{"compound": "the reaction cyclo[CH(CH2CH3)CH2CH2CH2CH2]* → cyclo[C(CH2CH3)CH2CH2CH2CH2]* + H* on Mo(110)", "method": "r²SCAN+rVV10//rev-vdW-DF2", "remark": "the same calculation in rev-vdW-DF2 missed its lab check", "activation barrier from the adsorbed reactant [eV]": 0.78, "energy of the transition state relative to the gas-phase reactant [eV]": -0.11}
{"compound": "the reaction H2O* → OH* + H* on Ru(0001) precovered with 7.9 O per nm²", "system": "1.02 nm² cell", "method": "rev-vdW-DF2", "remark": "this method missed its lab check on clean surfaces' barriers", "activation barrier from the adsorbed reactant [eV]": 1.10, "reverse activation barrier from the separately adsorbed products [eV]": 0.58, "energy of the transition state relative to the gas-phase reactant [eV]": 0.35, "energy of the transition state less that on the clean surface, both relative to the gas [eV]": 0.15}